crystal; symmetry; case; method; remark; ¹⁷O A_iso [MHz]; A_dip(¹⁷O) (A∥ = A_iso + 2A_dip) [MHz]
monoclinic hafnium dioxide; P2₁/c, No. 14; pair made of a C atom occupying an O lattice site and a W atom occupying a Hf lattice site, charge -1, spin 1/2, on the O site with 4 Hf at a mean 2.20 Å, about C1 symmetry, nucleus: O with 1 W at 2.14 Å and 3 Hf at 2.15 to 2.29 Å, 2.14 Å from the atom with the most spin; r²SCAN on HSE06 geometries; in a test radical the isotropic part was over 25% off the all-electron value; -8.43; -3.44